Calculated properties

Q: What does CCSD(T) with a fixed core hole on r2SCAN+rVV10 geometries give for an S atom (bonded to H and C) of gaseous ethanethiol (EtSH) (isolated molecule)?
A: The XPS chemical shift of S 2p3/2 vs. S bonded to 2 H in H2S(g) is -0.94 eV.

Q: What does PBEsol ΔSCF on r2SCAN+rVV10 geometries give for an S atom (in F2S, which has no bond to the surface; bonded to 2 F) of reacted SF4 (split into F2S (with no bond to the surface) and 2 × F (on Si)) on Cl–Si(100)(2×1) with one Si–Cl bond per dimer atom (coverage 0.85 per nm²) (remark: not checked against measurements; other products may be lower; less sure, as electrons probably drifted into a level that the hole pulls down)?
A: The XPS chemical shift of S 2p3/2 vs. S bonded to 4 F in SF4(g) is -5.76 eV.